According to HSE06 on r2SCAN geometries, an O atom (bonded to 1 In and 3 Zn; 3.50 Å from the defect) at an O vacancy holding two H (charge +2; as one H on metal and a hydroxyl; the missing O was bonded to 2 In and 1 Ga; nearest metals Ga at 1.8 Å, In at 2.3 Å, In at 2.4 Å, Zn at 3.4 Å and Zn at 3.7 Å) in amorphous multicomponent oxide with In, Ga and Zn cations in a mole ratio of 5:1:6 (remark: such values missed their lab check; a learned potential made the glass) has an electric quadrupole coupling constant C_Q of the O-17 nucleus of 3.50 MHz.